Computed values

RPBE on rescaled r²SCAN geometries run on added hydrogen atom in amorphous Ru80P20, single-cell value, strongest binding site, Ru neighbor distances 1.81/1.87/1.90/2.08 Å, w/o ZPE (remark: the same calculation in r2SCAN missed its lab check on diffusion barriers; a learned potential made the glass) finished: solution energy per atom at the most stable site relative to H2 gas = 0.16 eV
PBEsol on rescaled r²SCAN geometries run on added fluorine atom in amorphous W36Si14N50, in one cell, at the most stable site, with nearby atoms Si 1.64, W 2.22, N 2.58 Å away, without zero-point energy (remark: not checked against measurements; the glass itself settled at a site, which makes this unsure; a most stable site has a host atom moved to another place, and a lower one may have been missed; a learned potential made the glass) finished: solution energy per atom at the most stable site relative to F2 gas = -3.80 eV
PBEsol on rescaled r²SCAN geometries run on added chlorine atom in amorphous Ta75Si25, in a single cell, at the most stable site, nearest Ta atoms at 2.35, 2.38, 2.38, 2.40, 2.47, 2.48 Å, bare DFT energy without ZPE (remark: not checked against measurements; the glass itself settled at a site, which makes this unsure; a most stable site has a host atom moved to another place, and a lower one may have been missed; a learned potential made the glass) finished: solution energy per atom at the most stable site relative to Cl2 gas = 0.17 eV
DFT-r2SCAN run on added boron atom in amorphous Ti35Al15N50, in one cell, at the most stable site, with nearby atoms N 1.52, Al 2.17, Ti 2.28, Ti 2.45, Ti 2.56, Ti 2.57, Ti 2.67 Å away, without zero-point energy (remark: not checked against measurements; a most stable site has a host atom moved to another place, and a lower one may have been missed; a learned potential made the glass) finished: dissolution energy at the most stable site, per atom, with α-rhombohedral B as reference = 0.14 eV
PBEsol on rescaled r²SCAN geometries run on added boron atom in amorphous W2N, in one cell, at the most stable site, with nearby atoms W 2.14, W 2.19, W 2.20, W 2.29, W 2.29, W 2.37, W 2.49 Å away, without zero-point energy (remark: not checked against measurements; the glass itself settled at a site, which makes this unsure; a most stable site has a host atom moved to another place, and a lower one may have been missed; a learned potential made the glass) finished: dissolution energy at the most stable site, per atom, with α-rhombohedral B as reference = -1.32 eV
PBEsol on rescaled r²SCAN geometries run on an extra O atom in amorphous Zr41Si11N48, in one cell, at the most stable site, with nearby atoms Zr 2.13, Zr 2.16, Zr 2.18, Zr 2.24 Å away, without zero-point energy (remark: not checked against measurements; a most stable site has a host atom moved to another place, and a lower one may have been missed; a learned potential made the glass) finished: solution energy per atom at the most stable site relative to triplet O2 gas = -4.68 eV
RPBE on rescaled r²SCAN geometries run on an extra O atom in amorphous TiN, in one cell, at the most stable site, with nearby atoms Ti 1.94, Ti 1.94, Ti 2.01 Å away, without zero-point energy (remark: not checked against measurements; the glass itself settled at a site, which makes this unsure; a most stable site has a host atom moved to another place, and a lower one may have been missed; a learned potential made the glass) finished: solution energy per atom at the most stable site relative to triplet O2 gas = -4.47 eV
PBEsol on rescaled r²SCAN geometries run on added argon atom in amorphous TaN, avg. over cells, w/o ZPE (remark: not checked against measurements; a most stable site has a host atom moved to another place, and a lower one may have been missed; a learned potential made the glass) finished: incorporation energy at the most stable site per atom, relative to Ar gas = 3.33 eV
DFT-r2SCAN run on added fluorine atom in amorphous Ir45Ta55, energetically most favourable site in one cell, with tantalum neighbours 2.13, 2.22 and 2.22 Å away, ZPVE omitted (remark: not checked against measurements; a site's energy may be too low, if the glass itself settled; a most stable site has a host atom moved to another place, and a lower one may have been missed; a learned potential made the glass) finished: solution energy per atom at the most stable site relative to F2 gas = -2.73 eV
PBEsol on rescaled r²SCAN geometries run on an extra Cl atom in amorphous Ru72B28, in one cell, at the most stable site, with nearby atoms Ru 2.30, Ru 2.30, Ru 2.32, Ru 2.33, Ru 2.49, Ru 2.85 Å away, without zero-point energy (remark: not checked against measurements; a most stable site has a host atom moved to another place, and a lower one may have been missed; a learned potential made the glass) finished: solution energy per atom at the most stable site relative to Cl2 gas = 1.89 eV
RPBE on rescaled r²SCAN geometries run on added fluorine atom in amorphous Ru72B28, single-cell value, strongest binding site, Ru neighbor distances 2.11/2.13/2.25/2.57 Å, w/o ZPE (remark: not checked against measurements; a most stable site has a host atom moved to another place, and a lower one may have been missed; a learned potential made the glass) finished: solution energy per atom at the most stable site relative to F2 gas = -0.45 eV
DFT-r2SCAN run on added sulfur atom in amorphous Ti42Si8N50, single-cell value, strongest binding site, Ti neighbor distances 2.37/2.48/2.53/2.57 Å, w/o ZPE (remark: not checked against measurements; a site's energy may be too low, if the glass itself settled; a most stable site has a host atom moved to another place, and a lower one may have been missed; a learned potential made the glass) finished: solution energy per atom at the most stable site relative to triplet S2 gas = -3.04 eV
DFT-r2SCAN run on added nitrogen atom in amorphous TiN, single cell, most stable site, neighbours Ti 1.97, 2.01, 2.06, 2.18, 2.37 Å, no ZPE (remark: not checked against measurements; a most stable site has a host atom moved to another place, and a lower one may have been missed; a learned potential made the glass) finished: solution energy per atom at the most stable site relative to N2 gas = -2.42 eV
PBEsol on rescaled r²SCAN geometries run on added carbon atom in amorphous Ta50C25N25, avg. over cells, w/o ZPE (remark: not checked against measurements; a most stable site has a host atom moved to another place, and a lower one may have been missed; a learned potential made the glass) finished: solution energy per atom at the lowest-energy site, referenced to diamond = -0.36 eV
PBEsol on rescaled r²SCAN geometries run on an extra N atom in amorphous Ti35Si22N43, in one cell, at the most stable site, with nearby atoms Si 1.73, Ti 2.03, Ti 2.06, Ti 2.28, Ti 2.31 Å away, without zero-point energy (remark: not checked against measurements; a learned potential made the glass) finished: solution energy per atom at the most stable site relative to N2 gas = -2.35 eV
DFT-r2SCAN run on added hydrogen atom in amorphous Ta4N, avg. over cells, w/o ZPE (remark: not checked against measurements; a learned potential made the glass) finished: solution energy per atom at the most stable site relative to H2 gas = -0.56 eV
PBEsol on rescaled r²SCAN geometries run on added oxygen atom in amorphous Ti42C17N41, one supercell, lowest-energy site, Ti at 1.75 and 1.94 Å and N at 2.55 Å, without ZPE (remark: not checked against measurements; a cell of the glass isn't fully settled; a learned potential made the glass) finished: solution energy per atom at the most stable site relative to triplet O2 gas = -3.72 eV
RPBE on rescaled r²SCAN geometries run on an extra B atom in amorphous TaN, in one cell, at the most stable site, with nearby atoms Ta 2.20, Ta 2.28, Ta 2.28, Ta 2.32, Ta 2.36, Ta 2.41 Å away, without zero-point energy (remark: not checked against measurements; a most stable site has a host atom moved to another place, and a lower one may have been missed; a learned potential made the glass) finished: dissolution energy at the most stable site, per atom, with α-rhombohedral B as reference = -0.49 eV
RPBE on rescaled r²SCAN geometries run on added oxygen atom in amorphous Hf41Si11N48, avg. over cells, w/o ZPE (remark: not checked against measurements; a most stable site has a host atom moved to another place, and a lower one may have been missed; a learned potential made the glass) finished: solution energy per atom at the most stable site relative to triplet O2 gas = -4.53 eV
RPBE on rescaled r²SCAN geometries run on added carbon atom in amorphous Ta50Si20N30, in a single cell, at the most stable site, nearest Ta atoms at 2.06, 2.09, 2.23, 2.31, 2.36, 2.44 Å, bare DFT energy without ZPE (remark: not checked against measurements; a most stable site has a host atom moved to another place, and a lower one may have been missed; a learned potential made the glass) finished: solution energy per atom at the lowest-energy site, referenced to diamond = -0.27 eV
DFT-r2SCAN run on added oxygen atom in amorphous TiSi, single-cell value, strongest binding site, Ti neighbor distances 1.99/2.01/2.01/2.03 Å, w/o ZPE (remark: not checked against measurements; a site's energy may be too low, if the glass itself settled; a most stable site has a host atom moved to another place, and a lower one may have been missed; a learned potential made the glass) finished: solution energy per atom at the most stable site relative to triplet O2 gas = -4.06 eV
RPBE on rescaled r²SCAN geometries run on added oxygen atom in amorphous WSi2, one supercell, lowest-energy site, Si at 1.68 and 1.71 Å and W at 2.29 Å, without ZPE (remark: not checked against measurements; the glass itself settled at a site, which makes this unsure; a learned potential made the glass) finished: solution energy per atom at the most stable site relative to triplet O2 gas = -2.07 eV